DFT results

Task: estimate the optPBE-vdW result for Sb substituting for Te in NiIn2Te4 (I-4) (1 in 20) (remark: doubtful: it includes the strain energy of another functional's geometry).
Answer: substitution energy E<sub>sub</sub> 0.52 eV

Q: What does WC give for Au4Sn2Bi3 (C2/m)?
A: The calculated band gap is 0.00 eV.